Q: What does HSE give for NaLa5S8 (I-4)?
A: The theoretical direct band gap is 2.82 eV.

Q: What does r²SCAN give for MnFe4Al (Pmma)?
A: The incompressibility is 130 GPa.

Q: What does optB86b-vdW give for Sn2Ge2Te2SeS (Pmc2_1)?
A: The cell volume per atom is 26.9 Å3/atom.

Q: What does r²SCAN give for SrSO4 (I41/a)?
A: The net spin moment is 0.00 Bohr magnetons per atom.